Computed values

* CaCo6As4 [P-6m2], Ni substituting for Co (11-fold site), 1 in 18: r2SCAN meta-GGA substitutional energy -0.3 eV
* CdSrAsI [#166], freestanding sheet, thickness of 2 layers: HSE06+D3 CBM depth below vacuum 4.5 eV
* SrCa4O5 [C2/m], (010) surface, 6.8 Å film: HISS (remark: doubtful: it includes the strain energy of another functional's geometry) surface energy σ 1.5 J m⁻²
* B2 nickel monoaluminide [#221], vanadium replacing Ni, 1-in-16 replacement: r2SCAN meta-GGA lattice constant a 2.877 Å, mean distance between the dopant and its 8 nearest neighbours 2.541 Å, relative change in mean atomic volume 1.535 %
* ZnMgSr, (001) surface slab, ~8 Å thick, indexed on the ordered crystal's axes, outermost Sr replaced by Eu: DFT (PBEsol) maximum site-projected spin moment 6.928 μB
* CrV2Ti2C5 [#160], neutral Ti_V (site 2 of 2), simulation box of 40 atoms: DFT (PBEsol) (remark: doubtful: the cells may differ in a second way, such as a distortion that only some of them made, so their differences needn't come from the stated change) density of states within about 0.4 eV of the Fermi energy 0.425 states/eV per atom, DOS spin polarization near EF 3.68 %, total magnetic moment per cell 0.724 μB, maximum site-projected spin moment 0.619 μB
* Zn6CuPtBa2 [#166]: PET-OMat-S (machine-learned potential) E_form -0.3 eV per atom
* Ag3NiCo4 [#65]: DFT-LDA E_form 0.4 eV per atom
* Cu3CoTi4(100) surface [#107], 10.7 Å thin film: optPBE-vdW computed bandgap 0.0 eV
* AgCoRu2(11-20) surface [#156], 6.7 Å thin film: DFT (PBEsol) density of states within about 0.2 eV of the Fermi energy 1.159 states/eV per atom, DOS spin polarization near EF -10.33 %, maximum site-projected spin moment 1.710 μB
* ZrLu2O5, (001) surface slab, ~11 Å thick, indexed on the ordered crystal's axes, outermost Lu replaced by Sc: HSE06 hybrid DFT computed direct band gap 5.053 eV
* InGeS3, neutral In vacancy in a sheet, 30-atom cell: DFT (PBEsol) computed largest spacing between adjacent energy levels near the Fermi level 0.605 eV, computed electronic gap between occupied and empty levels 0.000 eV
* GaAlInSe3 [#8]: DFT-LDA (remark: doubtful: it includes the strain energy of another functional's geometry) mixing enthalpy with respect to C2/m InGa2Se3 and C2/m InAl2Se3 -3.676 meV/atom
* Mn3Ir [Pm-3m], (111) surface, 8.2 Å film: HISS (remark: doubtful: the run may have ended in a false, metastable or unconverged electronic or spin state) density of states within about 0.2 eV of the Fermi energy 0.316 states/eV per atom, DOS spin polarization near EF 2.75 %, maximum site-projected spin moment 4.006 μB
* Ca3Pt2Ga9 [C2/m], neutral Ca vacancy (12-fold site), 28-atom cell: rev-vdW-DF2 density of states within about 0.4 eV of the Fermi energy 0.335 states/eV per atom
* B6N3P2As [#156], neutral V_As, simulation box of 48 atoms: GFN1-xTB (tight binding) density of states within about 0.4 eV of the Fermi energy 0.071 states/eV per atom
* Al2SiO5 [#58], Cr_Al (6-fold site), 1-in-8 replacement: PBEsol+SOC total magnetic moment per cell 3 μB, maximum site-projected spin moment 2.755 μB, magnitude of the largest atomic orbital magnetic moment 0.038 μB
* InMgBr3 [#62]: AM05 computed bandgap 2.2 eV
* Al2Nb5TiC4 [#156], Zr_Nb (site 2 of 5), 1-in-20 replacement: DFT (PBEsol) substitutional energy -0.2 eV
* Al2GaP2Sb(010) surface [#8], 10.0 Å thin film: HSE06 hybrid DFT CBM depth below vacuum 4.3 eV
* K3WS4 [I-43m], (001) surface, 15.2 Å film: r2SCAN meta-GGA ⟨dNN⟩ 2.568 Å, film thickness (nucleus to nucleus) 13.95 Å, separation of the closest pair of atoms 2.222 Å
* SnSiGe2(010) surface [#26], 7.1-Å-thick slab passivated with hydrogen: optB86b-vdW ionization energy 4.5 eV
* Zn6S5Se [#21], Ag_Zn (next to 4 S), 1-in-12 replacement: r2SCAN meta-GGA (remark: doubtful) total magnetic moment per cell 0.400 μB, maximum site-projected spin moment 0.077 μB
* Ga2PdY [#63], Sn_Ga, 1-in-16 replacement: PET-OMAD-S (machine-learned potential) substitutional energy 0.1 eV
* IrAgCs2Cl6 [#225], neutral Cu_i, 30-atom supercell, elemental reference states: DFT (PBEsol) E_form 1.5 eV
* InNbO4 [P2/c], Bi substituting for Nb, 1 in 4: r2SCAN meta-GGA computed largest spacing between adjacent energy levels near the Fermi level 2.497 eV, computed electronic gap between occupied and empty levels 2.497 eV
* Co8Ge3Si5 [#146], neutral B_i, 64-atom supercell, elemental reference states: MACE-MPA-0 (machine-learned potential) E_form 2.3 eV
* zinc blende cadmium selenide(110) surface [#216], 8.6 Å thin film: r2SCAN meta-GGA CBM depth below vacuum 4.2 eV; vs lab value: CdSe (wurtzite, P63mc): electron affinity 4.95 eV (300 K)
* Hg3Se2Te(010) surface [#9], 13.3 Å thin film: mBEEF ionization energy 5.4 eV
* LaCa5N4(100) surface [#12], 22.7 Å thin film: r2SCAN meta-GGA density of states within about 0.2 eV of the Fermi energy 0.292 states/eV per atom
* Al2Mn3B2(100) surface [#65], 7.1 Å thin film: r2SCAN meta-GGA net magnetic moment μ 1.3 μB per atom
* NbVO4(100) surface [#35], 13.1 Å thin film: GAM density of states within about 0.2 eV of the Fermi energy 0.647 states/eV per atom, DOS spin polarization near EF 31.39 %, maximum site-projected spin moment 1.790 μB